Co2O(AsO4) [I4_1/amd] by r²SCAN → maximum local magnetic moment 2.68 μ_B, magnetic polarization J 0.00 T, magnitude of the spin polarisation P at the Fermi energy 0.00 %, magnetic energy difference ΔE = E_other − E_FM (lowest-energy other order) -102 meV per magnetic atom
Ti3PdZn2 [Pmmm] by r²SCAN → maximum local magnetic moment 0.74 μ_B, magnetic polarization J 0.00 T, magnitude of the spin polarisation P at the Fermi energy 0.00 %